Simulation summary

Task: estimate the HSE06 on r²SCAN geometries result for GaN (space group P63mc) doped with 1.2×10²¹ cm⁻³ Mn (2.78% of the Ga sublattice) (without spin-orbit coupling, r2SCAN cell size and shape kept as before doping, periodically spaced neutral dopants, local point group 3m) (remark: not checked against measurements).
Answer: calculated mean energy of the third-lowest majority-spin in-gap impurity band relative to the VBM 1.42 eV, calculated bottom of the third-lowest majority-spin impurity band in the gap (above the valence band edge) 1.34 eV, calculated top of the third-lowest majority-spin impurity band in the gap (above the valence band edge) 1.52 eV, filling fraction of the third-lowest majority-spin impurity band inside the gap 25 %, share on Mn of the third-lowest majority-spin impurity band in the gap 45 % and share on Mn's neighbors of the third-lowest majority-spin impurity band in the gap 34 %